{"formula": "bare Mo(110) surface", "case": "surface Mo atom (bonded to 10 Mo, and to C of the adsorbate; 0.1 Å above the adsorbate-free surface's top heavy atom) beside reacted COS (split into CO (on Mo) and S (on Mo)), adsorbed at a surface density of 0.89 × 10¹⁴ per cm²", "xc": "r2SCAN on r2SCAN+rVV10 geometries", "remark": "other products may be lower", "atoms-in-molecules (AIM) charge on Mo in the ground state [e]": 0.30, "q_Bader(Mo) with the core hole (hole charge included) [e]": -0.17}